Computed values

rock-salt TiN, -1.5% [001] uniaxial strain
functional: DFT (PBE)
density of states within about 0.2 eV of the Fermi level: 0.423 states/eV per atom
mean Fermi velocity: 7.013 10⁵ m/s
energy relative to the unstrained cell: 4.211 meV/atom
uniaxial stress, positive in tension: -9.185 GPa

In3Lu (Pm-3m, #221)
functional: DFT (PBE)
density of states within about 0.2 eV of the Fermi level: 0.412 states/eV per atom

MoHfCN (P3m1, #156)
functional: DFT (PBE)
density of states within about 0.2 eV of the Fermi level: 0.351 states/eV per atom
mean Fermi velocity: 3.973 10⁵ m/s

Nb2TaZrN4 (P3m1, #156), -1.2% (0001) biaxial strain
functional: LAK
density of states within about 0.2 eV of the Fermi level: 0.211 states/eV per atom

CuNiCo2 (Imm2, #44), [100]–[010] shear strain: +1.2%
functional: DFT (r2SCAN)
density of states within about 0.2 eV of the Fermi level: 0.839 states/eV per atom
mean Fermi velocity: 3.268 10⁵ m/s
spin polarisation near the Fermi level: -67.63 %
largest spin moment on one atom: 1.894 μB

RuLa2SbO6 (Fm-3m, #225)
functional: WC
density of states within about 0.2 eV of the Fermi level: 0.282 states/eV per atom

BaIn2Si2 (P4mm)
functional: DFT (PBE)
remark: doubtful
density of states within about 0.2 eV of the Fermi level: 0.167 states/eV per atom

PtCdSb3 (I4mm)
functional: DFT-LDA
density of states within about 0.2 eV of the Fermi level: 0.508 states/eV per atom

Mo3Si (Pm-3n, #223), in the unit cell of Cr3Si
functional: DFT (PBE)
remark: doubtful
density of states within about 0.2 eV of the Fermi level: 0.403 states/eV per atom

NiPt2Fe3 (P4/mmm, #123), in the unit cell of Fe3Co2Ni
functional: DFT (PBEsol)
density of states within about 0.2 eV of the Fermi level: 1.254 states/eV per atom
spin polarisation near the Fermi level: -38.70 %
largest spin moment on one atom: 2.666 μB

AlNi (P-6m2, #187)
functional: DFT (PBE)
density of states within about 0.2 eV of the Fermi level: 0.402 states/eV per atom
mean Fermi velocity: 6.012 10⁵ m/s

W2MoGeSi5 (Cm), +2% biaxial strain in the (001) plane
functional: DFT (r2SCAN)
density of states within about 0.2 eV of the Fermi level: 0.085 states/eV per atom
energy relative to the unstrained cell: 18.17 meV/atom
mean in-plane stress, positive in tension: 10.16 GPa

NbTa5N3 (Cm, #8), biaxially strained by +2% in the (001) plane, cell otherwise fixed
functional: LAK
density of states within about 0.2 eV of the Fermi level: 0.333 states/eV per atom

BeGeCTe (I212121, #24)
functional: DFT (PBE)
density of states within about 0.2 eV of the Fermi level: 0.145 states/eV per atom

TiNbSe3Te (P3m1, #156), +1.5% (0001) biaxial strain
functional: DFT (r2SCAN)
remark: doubtful: the average over energy may be far from the value at the Fermi level itself, and can even change the other way
density of states within about 0.2 eV of the Fermi level: 0.880 states/eV per atom

Pt3Ge2 (Cmcm, #63), -2.4% [010] uniaxial strain
functional: DFT (PBE)
density of states within about 0.2 eV of the Fermi level: 0.396 states/eV per atom

NiSi (Pmmn, #59), -0.75% [100] uniaxial strain
functional: LDA (VWN)
density of states within about 0.2 eV of the Fermi level: 0.274 states/eV per atom
mean Fermi velocity: 5.895 10⁵ m/s

TaAs (P-6m2, #187)
functional: DFT (PBE)
density of states within about 0.2 eV of the Fermi level: 0.141 states/eV per atom

Co6NbTa (P4/mmm, #123)
functional: DFT (r2SCAN)
density of states within about 0.2 eV of the Fermi level: 0.878 states/eV per atom

Ti2NiS2Se2 (Cm, #8), -1% [100] uniaxial strain
functional: GFN1-xTB (tight binding)
remark: doubtful: it relaxed to a cell whose proportions differ from the given one's by over 8%
density of states within about 0.2 eV of the Fermi level: 1.755 states/eV per atom
energy relative to the unstrained cell: 0.155 meV/atom
uniaxial stress, positive in tension: -0.569 GPa

AuLi2Sb (F-43m, #216), in the unit cell of Li2AgSb
functional: DFT (r2SCAN)
density of states within about 0.2 eV of the Fermi level: 0.050 states/eV per atom

Ga2PSb (P3m1), at 3 GPa
functional: DFT (PBEsol)
density of states within about 0.2 eV of the Fermi level: 0.044 states/eV per atom

AuCu3-type Pd3La, -2% (001) biaxial strain
functional: DFT (PBE)
remark: doubtful
density of states within about 0.2 eV of the Fermi level: 0.252 states/eV per atom

A15-type V3Ge, in the unit cell of V3Si
functional: DFT (PBEsol)
density of states within about 0.2 eV of the Fermi level: 1.491 states/eV per atom
largest spin moment on one atom: 0.001 μB